With DFT-r2SCAN, we obtain for Ca2LaSiN in P4/mmm a states at the Fermi level of 0.024 per eV per atom.
Calculations on SrCaNiZn in R3m with r²SCAN+rVV10 yield a states at the Fermi level of 0.59 per eV per atom.
Calculations on Ca3Tl in Fm-3m with DFT-r2SCAN yield a states at the Fermi level of 0.79 per eV per atom.
Calculations on Ca6Cu2N in P21/c with DFT-r2SCAN yield a states at the Fermi level of 0.47 per eV per atom.